DFT (r2SCAN) gives Fe11Si5 (space group Pm-3m) a B_0 of 230 GPa.

r²SCAN+U predicts that ErCu6O8Cl (space group Fm-3m, No. 225) has a B_0 of 156 GPa.

r²SCAN+U predicts that LaBiMn4O12 (space group P-31m, No. 162) has a B_0 of 173 GPa.

r²SCAN+rVV10 predicts that Mg4Nb2O9 (space group P-3c1) has a B_0 of 164 GPa.